* interstitial oxygen in a monoclinic HfO2(001) stack between TiN(111) electrodes, 3.5 Å inside the electrode from interface 1, 6.3×10¹³ per cm²: GGA-PBEsol (remark: one site in one model; the defect moves or rebonds away from this site; only metastable here; not checked against measurements) E_f at the electrode's EF (O2 molecule reference) -0.16 eV
* dissociative electron capture by gaseous POI2 to give PI2⁻ and atomic oxygen: ωB97M-V//ωB97X-D3(BJ) (remark: not checked against measurements) Eth (thermochemical, 0 K) 2.73 eV
* Pt diffusion along the Σ9 (221)[1-10] symmetric tilt grain boundary in fcc Cu: RPBE (remark: the same calculation in r2SCAN missed its lab check) Pt_Cu–V_Cu pair migration barrier along [1-10] 0.47 eV, Pt_Cu–V_Cu pair migration barrier along [11-4] 0.47 eV, migration energy of the Pt interstitial or interstitialcy along [1-10] 0.51 eV
* gas-phase dissociation Hacac⁻ → acac⁻ + H, parent molecule: acetylacetone (enol), acac: the neutral radical of the acetylacetonato ligand: ωB97M-V//ωB97X-D3(BJ) (remark: not checked against measurements; more diffuse functions might bind the anion more; the ion is at best metastable; a dipole-bound anion wouldn't show in this basis) reaction energy for dissociation at 0 K 1.14 eV
* surface vacancy V_Ni on L1_2-structured Ni3Si(110) with a mixed Ni–Si top layer, ideal cut, lowest-energy termination: GGA-PBEsol (remark: not checked against measurements) effective energy of formation at 300 °C with respect to the bulk stoichiometric crystal 0.50 eV
* indium gallium zinc oxide (InGaZnO4) (space group P2/m, No. 10), O interstitial next to H at an interstitial site, Ga and Zn ordered in rows, charge +1, C1 symmetry, local vibrational mode: the highest of 4, mainly a stretch of O-H: r²SCAN KE(defect H)/KE(mode) 0.94, normalized kinetic energy distribution (KED) weight in the mode for a neighboring O atom 0.99 Å away from the defect's H 0.06
* (101) face of alpha-cristobalite SiO2 carrying 4.9 hydroxyls per square nanometre as single silanols, O atom (in C3H9HfO3; bonded to C and Hf; accepting an H bond from O; one of 3 alike) of the adsorbed product of the step O-H* + Hf(OMe)4 → O-Hf(OMe)3* + MeOH, coverage 0.61 per nm²: r2SCAN ΔSCF on r2SCAN+rVV10 geometries (remark: its lab check passed, but had no case like this; the product may have lower forms) O 1s core-electron binding energy (CEBE) from the adsorbate-free substrate's vacuum level on a scale anchored to one measured line 537.20 eV, ΔBE(O 1s) vs. the substrate peak -0.78 eV, initial-state contribution to the substrate-referenced oxygen 1s binding-energy shift -0.35 eV, final-state (screening) contribution to the O 1s binding energy shift from the substrate line -0.43 eV
* the gas-phase dissociative ionization e⁻ + ScCl2(OMe) → ScCl2⁺ + OCH3 + 2 e⁻: r2SCAN-D4//ωB97X-D3(BJ) (remark: not checked against measurements) Eth (thermochemical, 0 K) 11.92 eV
* As dangling bond backed by one As atom, one Ga atom and one In atom near the Al2O3 interface with the As-terminated (001) face of In0.5Ga0.5As, 1.3 Å into the In0.5Ga0.5As from interface 1, the upper As-terminated (001) face of In0.5Ga0.5As against Al2O3, total charge 0, reaction: As-H + H2O → As-OH + H2: RPBE + transition-state theory with a kT/h prefactor (remark: one path at one site in one model; an end point may not be fully relaxed; more than one step, with one saddle converged; the path dips below its end; not checked against measurements) log10(k_rev/s⁻¹) with zero-point energy correction at 125 °C -2.8, log10(k_rev/s⁻¹) with zero-point energy correction at 400 °C 3.8
* free-standing (110) slab of tetragonal (P42/nmc) HfO2 with 6 cation layers, indexed on a 3.6 × 3.6 × 5.2 Å cell, with 1 × (O replaced by 2 Cl) on each face per 26 Å² cell: r2SCAN+rVV10 (remark: not checked against measurements; the film left that phase as it relaxed, and what it became depends on the search) cation interlayer distance d_1,2, counted from the surface and averaged over the two sides of the slab 2.664 Å, cation interlayer distance d_2,3, counted from the surface and averaged over the two sides of the slab 2.635 Å, cation interlayer distance d_3,4, counted from the surface and averaged over the two sides of the slab 2.633 Å
* SiH4(ads) → SiH3(ads) + H(ads) on Rh(111) at a Cl precoverage of 7.0 nm⁻², 1.01 nm² cell: harmonic transition-state theory on optB88-vdW//rev-vdW-DF2 (remark: the same calculation in rev-vdW-DF2 missed its lab check on clean surfaces' barriers; an adsorbed state may be short-lived; it may split as it lands) base-10 logarithm of the forward reaction rate constant in s⁻¹ at 200 °C 12.7, base-10 logarithm of the forward reaction rate constant in s⁻¹ at 300 °C 12.7, base-10 logarithm of the forward reaction rate constant in s⁻¹ at 400 °C 12.7
* gas-phase reaction Hf(CH3O)3Cp + SiH(OSiH3)3 → Hf(Si(OSiH3)3)(CH3O)2Cp + CH3OH, second reactant: a molecular model of a hydride; surface modeled: silica: ωB97M-V//ωB97X-D3(BJ) transmission coefficient κ (Eckart tunneling, highest TS, 100 °C) 1.5, transmission coefficient κ (Eckart tunneling, highest TS, 200 °C) 1.3, transmission coefficient κ (Eckart tunneling, highest TS, 300 °C) 1.2, transmission coefficient κ (Eckart tunneling, highest TS, 400 °C) 1.1
* non-crystalline In–Ga–Zn oxide with [In]:[Ga]:[Zn] = 2:1:1, O atom (bonded to 2 In and 2 Zn at 2.09 to 2.28 Å), defect-free, quenched sample 5: LAK on r2SCAN geometries (remark: such values missed their lab check; a learned potential made the glass) C_Q(¹⁷O) -4.10 MHz
* bare h-La2O3(0001), surface O atom (bonded to 4 La; 1.1 Å below the adsorbate-free surface's top heavy atom) beside reacted acetic acid (split into C2H3O2 (on La) and H (on O)), coverage 0.83 per nm²: r2SCAN+rVV10 (remark: other products may be lower) min. O-La bond distance 2.33 Å, longest O–La bond length 2.45 Å
* zinc-blende GaP (space group F-43m), Au on Ga's site, net spin 1 μB at charge -1 and 0 μB at charge -2: r²SCAN (remark: such values missed their lab check) reorganisation energy λ for q = -1, starting at the q = -2 equilibrium geometry 0.12 eV, Huang–Rhys factor S for relaxation in charge state -1 from the geometry of charge state -2 7.0, effective mode energy in charge state -1, one-dimensional -1/-2 configuration coordinate 15 meV, reorganisation energy λ for q = -2, starting at the q = -1 equilibrium geometry 0.13 eV, Huang–Rhys factor S for relaxation in charge state -2 from the geometry of charge state -1 7.1, effective mode energy in charge state -2, one-dimensional -1/-2 configuration coordinate 16 meV
* Ge(110):H (1 H per top Ge), etch step (*Ge)(*GeH)2GeH + HF(g) + HF(g) → (*Ge)(*GeH)2GeF + HF(g) + H2(g) (HF replacing H, with a second HF as the proton's relay), 1.36 nm² cell: r2SCAN+rVV10 (remark: its k-points omit Γ, so the gap may be too wide) energy of the highest occupied state of the initial slab, referenced to vacuum -4.97 eV, E_LUMO − E_vac of the slab before reaction -2.84 eV, E_HOMO of the reacted slab (E_vac = 0, any gas product removed) -5.18 eV